crystal; system; method; remark; potential energy (relative to the slab at rest and the projectile far away) [eV]
rearranged form of amorphous Si3N4 with NH2 and NH; one impact of a neutral 5 eV O atom, incident along the normal, on a line that passes 1.12 Å from N 4.2 Å below the top and 0.41 Å from Si 5.2 Å below the top, slab at 0 K, at the moment of the greatest force on the projectile; PBEsol on r²SCAN geometries; "not checked against measurements; one trajectory, not a mean; a learned potential made the glass"; 0.02
H-passivated 2×1 Si(100) surface with each dimer atom capped by a single H; one impact of a neutral 5 eV H atom, impinging normally, impact parameters 1.92 Å (Si, 1.2 Å below the top) and 0.14 Å (Si, 2.5 Å below the top), slab 0 K, at the peak-force instant for the projectile; r2SCAN; "not checked against measurements; one trajectory, not a mean"; 4.58